First-principles data

| compound | space group | method | result |
|---|---|---|---|
| Mg3CdTe4 | P-43m | r²SCAN+rVV10 | ρ 4.29 g/cc; E_compound − E_competing phases 2 meV atom⁻¹; cohesive energy 3.00 eV/atom |
| K₂In₂SnO₆ | C2/m | DFT (r2SCAN) | ρ 5.09 g/cc; cohesive energy 4.28 eV/atom |
| Ti₂CN | Imma | DFT (PBEsol) | ρ 5.28 g/cc; electronic DOS g(EF) 0.30 per eV per atom |
| Hf₂Ta₂C₃ | R3̄m | DFT (r2SCAN) | ρ 13.73 g/cc; E_compound − E_competing phases 3 meV atom⁻¹; cohesive energy 8.27 eV/atom; electronic DOS g(EF) 0.22 per eV per atom |